{"formula": "Ag3 Au1 Ca4 Pb8", "sg": "I-42m", "xc": "r2SCAN+SOC", "remark": "doubtful: it includes the strain energy of another functional's geometry", "E_mix (ref. CaAgPb2 and CaAuPb2, both P4/nmm) [meV/atom]": -2.450}
{"formula": "Ag1 Au3 Ca4 Pb8", "sg": "I-42m", "xc": "BEEF-vdW", "remark": "doubtful: it includes the strain energy of another functional's geometry", "E_mix (ref. CaAgPb2 and CaAuPb2, both P4/nmm) [meV/atom]": 0.415}
{"formula": "Ca2AgAuPb4", "sg": "P-4m2", "xc": "DFT-LDA", "remark": "doubtful: it includes the strain energy of another functional's geometry", "E_mix (ref. CaAgPb2 and CaAuPb2, both P4/nmm) [meV/atom]": -3.540}